First-principles data

| formula | system | functional | remark | result |
|---|---|---|---|---|
| amorphous In-Ga-Zn oxide (In:Ga:Zn = 2:1:1) | Zn atom (bonded to 5 O; 3.67 Å from the defect) at interstitial H (charge -1; as H on metal; nearest metals In at 1.8 Å, In at 1.9 Å, Ga at 2.8 Å, In at 3.4 Å and Ga at 3.5 Å) | DFT (r2SCAN) | not checked against measurements; a learned potential made the glass; usually not the lowest form at this charge; without the cell's charged background, about 0.2 eV higher per unit of positive charge; with the core hole its sign may differ | initial-state Zn 1s core-level shift (CLS) from the mean Zn binding energy in the defect-free film -0.17 eV; change in the atom's initial-state Zn 1s binding energy on introducing the defect 0.12 eV |
| adsorbate-free Ir (111) facet | surface Ir atom (bonded to 9 Ir, and to O and C of the adsorbate; 0.1 Å above the adsorbate-free surface's top heavy atom) beside intact adsorbed CoCp(CO)2, coverage 0.98 per nm² | r²SCAN ΔSCF on r²SCAN+rVV10 geometries | its lab check passed, but had no case like this; partly dissociated, with a bond stretched by over 18%; at best metastable, as a reacted form is lower | binding energy of the Ir 4f7/2 photoemission line (zero at the Fermi level, calibrated using one measured line) 60.59 eV; Ir 4f7/2 core-level shift with respect to the substrate line -0.22 eV; initial-state term of ΔEB(Ir 4f7/2) relative to the substrate line -0.23 eV; final-state relaxation term in BE(Ir 4f7/2) − BE(substrate Ir 4f7/2) 0.01 eV |